First-principles data

Calculations on a Zn atom (bonded to 4 O; to 5 O without the defect; 2.13 Å from the defect) at an O vacancy (charge 0; the missing O was bonded to 2 In and 1 Zn; nearest metals In at 1.7 Å, In at 1.9 Å, Zn at 2.1 Å, In at 3.4 Å and In at 3.5 Å) in amorphous In-Ga-Zn oxide (In:Ga:Zn = 10:1:1) with HSE06 on r2SCAN geometries (remark: such values missed their lab check; a learned potential made the glass; it may ionize in a larger cell) yield a quadrupole coupling C_Q of ⁶⁷Zn of 19.1 MHz.
With PBEsol (partly with r2SCAN force constants) + T-matrix and Boltzmann transport, we obtain for In on Al's site in zinc-blende AlP (F-43m) (neutral, 1e20 defects/cm³) (remark: the same calculation in r2SCAN missed its lab check) a lattice thermal conductivity at 300 K (free paths limited by boundaries to 20 nm) of 9.75 W/(m K), a lattice thermal conductivity at 300 K (free paths limited by boundaries to 100 nm) of 18.6 W/(m K) and a lattice thermal conductivity at 300 K (free paths limited by boundaries to 1000 nm) of 28.3 W/(m K).
With HSE06 on r2SCAN+rVV10 geometries, we obtain for zinc blende AlN with Ge on 12.5% of the cation sites and compensating vacancies on 4.17% of the cation sites (stress-free, one quasi-random Al40Ge6N48 cell) (remark: not checked against measurements) a highest filled level relative to the wurtzite phase's (aligned at the anions) of -0.09 eV and a lowest empty level relative to the wurtzite phase's (aligned at the anions) of -0.67 eV.
With r2SCAN+rVV10, we obtain for La-doped wurtzite AlN with La on 16.7% of cation sites ((0001) growth plane, -3% biaxial strain, disorder represented by a single quasi-random Al40La8N48 supercell) (remark: not checked against measurements) a static permittivity perpendicular to c (at fixed strain) of 10.90 and a static permittivity along c (at fixed strain) of 13.02.